DFT-HSE06 predicts that Sr₉YAg₄Zn₂ (P1) (near pair) (remark: doubtful: it includes the strain energy of another functional's geometry) has a pair interaction energy (negative = attractive) of -0.320 eV. r2SCAN+D3(BJ) gives Hf₂ZrTiAsS₇ (P1) (distant dopant pair) a pair interaction energy (negative = attractive) of -0.497 eV. DFT-HSE06 predicts that TaMo₇Ga₄C₄ (C2/m) (near pair) (remark: doubtful: it includes the strain energy of another functional's geometry) has a pair interaction energy (negative = attractive) of -0.012 eV. DFT-r2SCAN predicts that Rb₉BaCu₂Sb₄ (P1) (distant dopant pair) (remark: doubtful: it includes the strain energy of another functional's geometry) has a pair interaction energy (negative = attractive) of -1.300 eV. DFT-HSE06 predicts that Cd₃Zn₆Se₃AsTe₅ (Cm) (middle dopant–dopant configuration) (remark: doubtful: it includes the strain energy of another functional's geometry) has a pair interaction energy (negative = attractive) of -0.094 eV. DFT (LDA) predicts that AuSi₇C₈ (P1) (middle dopant–dopant configuration) (remark: doubtful: it includes the strain energy of another functional's geometry) has a pair interaction energy (negative = attractive) of -0.571 eV. HISS predicts that ordered Ge₄RuAs₀.₅P₃.₅ (P1) (distant dopant pair) (remark: doubtful: it includes the strain energy of another functional's geometry) has a pair interaction energy (negative = attractive) of 0.002 eV. DFT-HSE06 predicts that Au₆Ag₁₅Zn₁₀Ni₂ (P1) (distant dopant pair) (remark: doubtful: it includes the strain energy of another functional's geometry) has a pair interaction energy (negative = attractive) of 0.085 eV. DFT-PBEsol gives Sr₄Ta₂PN₅ (P1) (middle dopant–dopant configuration) a pair interaction energy (negative = attractive) of -0.465 eV. r2SCAN-L predicts that ordered In₃Ga₆As₁.₅Sb₆.₅Bi (Cm) (near pair) (remark: doubtful: it includes the strain energy of another functional's geometry) has a pair interaction energy (negative = attractive) of -0.077 eV. GAM gives Mg₂Cd₂Zn₄AsTe₇ (Cm) (distant dopant pair) (remark: doubtful: it includes the strain energy of another functional's geometry) a pair interaction energy (negative = attractive) of -0.029 eV. PET-MAD-S 1.6+D3(BJ) (machine-learned potential) predicts that AlZn5SeTe5 (P1) (close pair) has a pair interaction energy (negative = attractive) of 0.750 eV. DFT (LDA) gives Al₁₆P₁₀SiAs₅ (Cc) (distant dopant pair) (remark: doubtful: it includes the strain energy of another functional's geometry) a pair interaction energy (negative = attractive) of -0.052 eV. DFT-r2SCAN gives Rb₂K₄Tl₂SeCl₇ (P1) (middle dopant–dopant configuration) a pair interaction energy (negative = attractive) of -1.197 eV. HSEsol predicts that Hf3Ti3TeS5Se6 (P3) (far pair) (remark: doubtful: it includes the strain energy of another functional's geometry) has a pair interaction energy (negative = attractive) of -0.499 eV. DFT-r2SCAN predicts that Y₉AgPd₅Cu₃ (Cm) (near pair) (remark: doubtful: the reference from which the result counts may be unsound) has a pair interaction energy (negative = attractive) of -0.007 eV.